DFT results

With r²SCAN, we obtain for MgRhIrO6 (magnesium rhodium iridium oxide) (P-31c) a resistivity times mean free path along worst axis of 22.8 ×10⁻¹⁶ Ω m² and a spin polarisation of current of 4 %.
With r²SCAN, we obtain for intermetallic Zr2NbRu (P4/mmm) a unscreened plasma energy of free electrons of 5.53 eV, a least unscreened plasma energy over polarisations of 4.14 eV, a lowest plasmon of 11.15 eV, a plasmonic quality −ε1/ε2 at 633 nm of 0.06, a sunlight absorbed by an opaque piece of 37 % and a daylight through a 10 nm film of 22 %.
Calculations on NiAuF6 (nickel gold fluoride) (R-3) with r²SCAN+U yield an elastic constant (C11) of 64.0 GPa, an elastic constant (C12) of 9.5 GPa, an elastic constant (C13) of 37.1 GPa, an elastic constant (C33) of 88.8 GPa, an elastic constant (C44) of 43.5 GPa and an elastic constant (C14) of -19.5 GPa.
With r²SCAN, we obtain for Sn2FeTe2F2 (P-4m2) a density of 6.11 g/cm³.
With HSE, we obtain for Li2TlMnCl8 (P-1) a calculated least direct gap of 2.11 eV and a calculated band gap with spin-orbit coupling of 1.94 eV.
With r²SCAN, we obtain for gold monosulfide (C2/c) a resistivity times mean free path along worst axis of 92.1 ×10⁻¹⁶ Ω m².
Calculations on GaC4N2H4I3 (P-1) with r²SCAN + spin-orbit coupling yield a valence spin splitting of 0.00 meV, a valence spin splitting coefficient α of 0.00 eV Å, a conduction spin splitting of 0.00 meV and a conduction spin splitting coefficient α of 0.00 eV Å.
With r²SCAN, we obtain for Y2Rh2O7 (yttrium rhodium oxide) (Fd-3m) an interband ε2 (3 eV) of 4.1 and an interband ε2 (5 eV) of 5.9.